First-principles data

zinc-blende Ge$_{0.5}$Si$_{0.5}$, sodium-for-germanium substitution (NaGe) | DFT-r2SCAN | nearest-neighbour Na–Si distance, charge state 0 2.80 Å | Na dopant offset from the lattice site at q = 0 1.08 Å